ωB97M(2)//PBE0-D3(BJ) predicts that the gas-phase reaction B(CH2tBu)Cl2 → BCl2 + CH2tBu (remark: not checked against measurements) has a bond-breaking enthalpy at 298 K of 436.0 kJ/mol.
HSE06 + Boltzmann transport with a constant relaxation time gives tetragonal LaRu2As2 in I4/mmm (DFT-r2SCAN optimised crystal structure) (remark: the same calculation in r2SCAN missed its lab check on Hall coefficients for a constant mean free path; so anisotropic that a polycrystal's value can lie far from the mean) an ordinary low-field Hall coefficient RH for B ∥ a at 295 K (negative for electrons) of 2.92 ×10⁻¹⁰ m³/C, an ordinary weak-field Hall coefficient at 295 K with the field along the c axis (negative for electron-like carriers) of -3.92 ×10⁻¹⁰ m³/C and an ordinary RH at 295 K (low-field limit, directional average, negative if electron-like) of 0.638 ×10⁻¹⁰ m³/C.
HSE06 on r²SCAN geometries gives an O atom (bonded to 4 In at 2.10 to 2.31 Å) in amorphous indium gallium zinc oxide with an atomic ratio of In:Ga:Zn = 4:1:1 (pristine structure from quench run 2) (remark: such values missed their lab check; a learned potential made the glass; the sign means little, as η is near 1) a nuclear quadrupole coupling constant C_Q of ¹⁷O of -2.44 MHz.
HSE06 (relaxed in HSE06) gives amorphous indium zinc oxide (In:Zn = 1:5 in atomic ratio) with interstitial hydrogen (structure 2, 150 atoms per cell, EF = EC, μ = ½E(H2)) (remark: a learned potential made the glass; not checked against measurements) a ΔEf of the most stable configuration among the sites, q = +1 of -1.27 eV, a formation energy E_f at the most favorable site for charge -1, with the -1 state restricted to the hydride of 1.16 eV and a formation energy at the energetically preferred site for a hydroxyl beside a pair of trapped electrons, net charge -1 of 1.09 eV.
transition-state theory on r²SCAN+rVV10 gives the reaction Hf(NEtMe)4 → HfC12H32N4(H)* (in which the surface's O-H bond parts, with what it took from the surface in brackets; Hf(NEtMe)4 = tetrakis(ethylmethylamido)hafnium) at a full inhibitor layer of aniline (bound by aniline + OH* → C6H6N* + H2O; 4.2 per nm²), less one molecule per cell, on amorphous HfO2 surface bearing 6.7 OH groups per nm² (1.19 nm² supercell, gas pressure 10 Pa) (remark: not checked against measurements; one patch of a glass that a learned potential made; with estimated vibrations) a log10 of the reverse rate constant in s⁻¹ at 250 °C of 10.4.
harmonic transition-state theory on RPBE//rev-vdW-DF2 predicts that the reaction Ta((CH3)3CN)(N(CH3)2)3* → Ta((CH3)3CN)(CH3NCH2)(N(CH3)2)2* + H* on Al-terminated Al3Ta(110) precovered with 15.1 H per nm² (slab area 1.86 × 10⁻¹⁴ cm² per cell) (remark: may be too fast, as any rise to the separated fragments isn't counted) has a log10 of the reactive sticking coefficient at 300 °C, neglecting site blocking by the layer of -31.0.
r²SCAN-D4/SMD//B3LYP-D4 predicts that rupture of the Ge–Si bond of Ge(SiH3)(OH)2-SiH3 (a molecular model of SiGe) by F⁻-assisted water attack in aqueous medium (3 added explicit waters, c(etchant) = 1 mol/L, along the associative path) (remark: this method missed its lab check; in ωB97M-V/SMD it lies below a neighboring minimum, so is no barrier from that side) has a Gibbs free energy of TS3 (2 H transfers) relative to the separated reactants at 25 °C of 106.4 kJ/mol.
DD-PBE0 on HSE06 geometries predicts that the oxygen-boron pair (O_C–B_C) in 4H-SiC in P63mc (4H polytype, charge 0, spin 1/2, on the hexagonal site of C and the quasi-cubic site of C, about Cs symmetry, nucleus: C with 4 Si at 1.87 to 1.89 Å, 4.62 Å from the atom with the most spin) has an A_iso(¹³C) of 16.4 MHz, a ¹³C anisotropic hyperfine parameter b (A∥ = a + 2b) of 1.73 MHz and an integrated spin magnetization in the atom's Voronoi volume of 0.018 electrons.
PBEsol ΔSCF on r²SCAN+rVV10 geometries predicts that an N atom (in C8H21N2Si; bonded to H, C and Si, and to Ti of the surface; one of 2 alike) of reacted SiH2(NHtBu)2 (split into C8H21N2Si (on Si and Ti) and H (on Si)) on bare TiSi2 (001) substrate (C54 phase) (adsorbed at an areal density of 0.64/nm²) (remark: not checked against measurements; the thin slab distorts; the surface is metastable, as it has a lower form; other products may be lower) has a core-level N 1s binding-energy shift (relative to N bonded to H, C and Si in gaseous SiH2(NHtBu)2, after adding the adsorbate-free surface's work function) of -0.67 eV.
scalar-relativistic r²SCAN gives an isolated pair of neutral Cu and Cs atoms (lowest electronic state found, spin-unrestricted) a ⟨S²⟩ at 0.8 Å of 0.00, a ⟨S²⟩ at 0.9 Å of 0.00, a ⟨S²⟩ at 1 Å of 0.00, a ⟨S²⟩ at 1.1 Å of 0.00, a ⟨S²⟩ at 1.2 Å of 0.00 and a ⟨S²⟩ at 1.3 Å of 0.00.
TASK predicts that a Ga vacancy with added 3 H near the interface of amorphous Al2O3 on amorphous InGa3Zn2O8 (2.2 Å into the amorphous InGa3Zn2O8 from interface 1) (remark: one site in one model; one charge is only metastable; the glass itself may hold the carrier; includes a wider rearrangement of the stack; the same calculation in HSE06 missed its lab check) has a thermodynamic transition level ε(+2/0) relative to the valence band maximum of amorphous InGa3Zn2O8 of -0.40 eV.
LC-ωPBE-D3(BJ)/SMD//B3LYP-D4 predicts that Si–Si bond cleavage by water in the Si cluster model SiH(SiH3)(OH)-SiH3 in the aqueous phase (pure water, 3 explicit water molecules added, via the associative pathway) (remark: this method missed its lab check; in ωB97M-V/SMD it lies below a neighboring minimum, so is no barrier from that side) has a free energy of activation from the separated reactants to the first transition state at 25 °C (Si–O bond formation with 2 hydrogen transfers) of 88.9 kJ/mol.
scalar-relativistic LDA gives a two-atom system of uncharged Co and Cd in free space (zero of energy at infinitely separated atoms, lowest electronic state obtained) (remark: not checked against measurements) an interaction energy ΔE_int at 1.3 Å of 36.82 eV, an interaction energy ΔE_int at 1.4 Å of 23.35 eV, an interaction energy ΔE_int at 1.5 Å of 14.73 eV, an interaction energy ΔE_int at 1.6 Å of 9.069 eV, an interaction energy ΔE_int at 1.8 Å of 3.105 eV and an interaction energy ΔE_int at 2 Å of 0.387 eV.
HISS gives mercury incorporated on the silicon sublattice in zinc-blende Si0.5Ge0.5 (alloy with ordered site occupancy, spin-only moment 3 μ_B at charge state +1, 2 μ_B at charge state 0) (remark: the spin is unsure; from an extrapolated curve; such barriers missed their lab check, and real ones can be far lower) a classical activation energy for electron capture at charge +1, from the CC diagram of 1.61 eV and a classical thermal barrier for hole capture from the 1D configuration-coordinate model, starting charge state 0 of 0.00 eV.
RPBE predicts that the Cu vacancy on Al-terminated θ-CuAl2(001) (unreconstructed surface, lowest-energy termination) (remark: not checked against measurements; its lowest form is Al vacancy plus Al on Cu's site) has a ΔEf^eff vs. stoichiometric bulk at 300 °C of 0.74 eV.
r²SCAN-D4//PBE0-D3(BJ) gives the gas-phase reaction W(NMe2)5 → WH(NMe2)4 + MeN=CH2 (remark: not checked against measurements) a reaction enthalpy at 298 K of 134.6 kJ/mol.
DFT-HSE06 gives a Si atom (bonded to 4 O at 1.61 to 1.65 Å; 2.0 Å into the amorphous SiO2 from the Si/SiO2 interface at the channel's upper face) in a stack of Si(001)/nitrided SiO2/HfO2 stack (remark: one small model of the interface) a Si IAO charge (ground state) of 1.84 e.
ωB97X-D3(BJ) gives the prereaction complex for the Si(CH3)3(OOSi(OSiH3)3) + CH3OH channel of the gas-phase Si(CH3)3(OCH3) + Si(OOH)(OSiH3)3 reaction (singlet; second reactant: a molecular model of a hydroperoxide; surface modeled: silica) a ΔS with respect to the free reactants at 298 K and 1 bar of -203.9 J/(mol K) and a Hirshfeld group charge Q of the atoms originating from the first reactant of 0.14 e.
r²SCAN+rVV10 gives phenol adsorbed on bare CoSi2(111), ending in a Si-Co-Si trilayer (coverage 0.91 per nm², intact) a net Bader charge of the adsorbate of -1.14 e and a Δφ upon adsorption of -0.68 eV.
a collision-limit estimate on ωB97M-V//PBE0-D3(BJ) predicts that the gas-phase reaction Hf(CH2Ph)(NMe2)3 → Hf(NMe2)3 + CH2Ph (remark: not checked against measurements) has a log₁₀ of the upper-bound high-pressure-limit rate coefficient in s⁻¹ at 200 °C of -14.0, a log₁₀ of the upper-bound high-pressure-limit rate coefficient in s⁻¹ at 300 °C of -8.0 and a log₁₀ of the upper-bound high-pressure-limit rate coefficient in s⁻¹ at 400 °C of -3.8.
DFT-r2SCAN predicts that H segregant at the Σ11 (113)[1-10] STGB in fcc Cu (Γ = 1/0.85 atoms/nm²) (remark: only its sign was checked against measurements) has a solute-induced change in the work of separation per solute atom in the Rice-Wang model, solute staying where cleavage leaves it (negative = embrittling) of -0.67 eV and a change in work of separation per area, solute retained at the site exposed by cleavage of -0.13 J/m².
PBEsol ΔSCF on r²SCAN+rVV10 geometries predicts that a C atom (bonded to H and 2 C, and to 2 Mo of the surface) of intact adsorbed PhSH on pristine Mo(110) (adsorbed at an areal density of 0.89/nm²) (remark: not checked against measurements; at best metastable, as a reacted form is lower) has a core-level C 1s binding-energy shift (relative to C bonded to H and 2 C in gaseous PhSH, 1.39 and 1.40 Å from its heavy neighbours, after adding the adsorbate-free surface's work function) of -0.83 eV.
DFT-HSE06 gives O-doped wurtzite GaN with O on 12.5% of anion sites and charge-compensating vacancies on 4.17% of cation sites (variable-cell relaxation to zero stress, Ga46N42O6 supercell) (remark: not checked against measurements) a thickness-extensional coupling factor squared, k_t² of 1.8 %.
CCSD(T)//ωB97X-D3(BJ) gives the gas-phase dissociative electron attachment e⁻ + In(NMe2)2 → In(NMe2) + NMe2⁻ (remark: not checked against measurements) a thermochemical threshold at 0 K of 0.13 eV.
RPBE//r²SCAN+rVV10 gives the reaction HI(g) → I(surface) + 1/2 H2(g) on I/Al(110) with 4.4 I atoms nm⁻² adsorbed on the originally clean surface (periodic surface cell, 0.90 nm² in area) (remark: r2SCAN+rVV10 missed its lab check) a mean energy change of the reaction on going from zero to this coverage of -1.23 eV.
ωB97X-D3(BJ) gives gaseous TaF2Cl3⁺ (doublet, cation of: trichlorodifluorotantalum) a net Hirshfeld charge on the Ta atom of 0.90 e, a Hirshfeld charge on each F atom of -0.13 e, an algebraically smallest Hirshfeld charge of an individual chlorine atom of 0.08 e, a most positive Hirshfeld charge on a single Cl atom of 0.13 e, a Hirshfeld ρs(Ta) of 0.01 and a Hirshfeld ρs per F atom of 0.00.
harmonic transition-state theory on rev-vdW-DF2 predicts that AlH(CH3)Br(ads) → Al(CH3)Br(ads) + H(ads) on Al-terminated γ-TiAl(110) (remark: this method missed its lab check on barriers) has a log10(k1/s⁻¹), forward step, T = 200 °C of 13.0, a log10(k1/s⁻¹), forward step, T = 300 °C of 13.1, a log10(k1/s⁻¹), forward step, T = 400 °C of 13.1, a log10 of the site-normalized backward rate constant in s⁻¹ at unit coverages, 300 °C of 8.4 and a log10 of the reactive sticking coefficient at 300 °C of 0.0.
r²SCAN ΔSCF on r²SCAN+rVV10 geometries predicts that a Si atom (in ClH2Si; bonded to 2 H and Cl, and to O of the surface) of reacted SiH2Cl2 (split into ClH2Si (on O and Zr) and Cl (on Zr)) on clean m-ZrO2(-111) (adsorbed at an areal density of 0.75/nm²) (remark: its lab check passed, but had no case like this; other products may be lower) has a BE(Si 2p3/2) relative to E_vac of the surface prior to adsorption (single-line experimental calibration) of 107.26 eV.
RPBE//r²SCAN+rVV10 predicts that the reaction H2(g) → H* + H* (dissociative adsorption; H goes to the Al rest atom and H to the Al adatom) at an adatom and the nearest rest atom (bare Al and bare Al) on clean AlN(0001)-(2×2) surface with Al adatoms (simulation box cross-sectional area: 1.00 nm2) (remark: not checked against measurements) has an energy change on reactant adsorption (adsorbed minus separated) of -0.02 eV and a reaction energy ΔE (separated reactants → product) of -1.07 eV.
ωB97X-D3(BJ) gives gaseous Sr(OH)⁺ (singlet, cation of: hydroxostrontium) a mode 1 harmonic frequency (4 modes sorted low to high) of 473 cm⁻¹, a mode 2 harmonic frequency (4 modes sorted low to high) of 483 cm⁻¹, a mode 3 harmonic frequency (4 modes sorted low to high) of 633 cm⁻¹ and a mode 4 harmonic frequency (4 modes sorted low to high) of 3965 cm⁻¹.
DFT-r2SCAN predicts that wurtzite-type GaN with Sc substituting 41.7% of the cations in c-axis-oriented columns (unstressed, Ga28Sc20N48 simulation cell, polarization switching of 48 f.u. along the lowest unconstrained path identified) (remark: not checked against measurements) has a polarization switching barrier of 80.6 meV per formula unit.
LAK + Landauer transport predicts that P on the Al site at the Σ3 (112)[1-10] symmetric tilt grain boundary of CsCl-type RuAl (2.29 solute atoms/nm²) (remark: the same calculation in r2SCAN missed its lab check on pure metals' clean boundaries; the solute hardly binds there; the solute's site lies off the boundary plane; may not be converged) has a solute-induced increase in specific grain boundary resistance of 0.055 fΩ m², a specific resistance of 0.752 fΩ m², an average reflection probability R of 50.7 % and a Landauer–Büttiker conductance per unit area of 0.6735 ×10¹⁵ S/m².